Compound & Space group & Theory & Density of states within about 0.4 eV of the Fermi energy [states/eV per atom] \\
\hline
trigonal Ti$_3$W$_3$Al$_2$C$_4$ & #164 & DFT-LDA & 0.355 \\